At the DFT-PBEsol level, ordered Mg₀.₅Zn₀.₅Se (space group #156) shows an electron effective mass of 0.13 electron masses. At the DFT-PBEsol level, Rb2MgZnF6 (space group P4/mmm) (+0.75% biaxial strain in the (001) plane) shows an electron effective mass of 0.52 electron masses. At the DFT-PBEsol level, pyrophanite (MnTiO3) (space group R-3) (+1% uniaxial strain along [0001]) (remark: doubtful) shows an electron effective mass of 2.25 electron masses. At the DFT-PBEsol level, Sr2ScNbO6 (space group P4/mmm) (remark: doubtful) shows an electron effective mass of 0.42 electron masses.